DFT results

FeOF [P31m, no. 157] was studied in r2SCAN+U, where its average volume per atom equals 10.9 A^3/atom.
MnF [Cmcm] was studied in r2SCAN+U, where its saturation magnetisation μ_0M_s equals 0.00 T, its magnitude of the spin polarisation of the Fermi-level density of states equals 0.0 % and its lowest energy among non-FM spin configurations, referenced to FM equals -91 meV per magnetic atom.